compound  space group  system  functional  substitution energy [eV]
Ag2 Mg13  P-1, no. 2  Li substituting for Ag, substituted fraction x = 1/6  GGA-PBEsol  0.3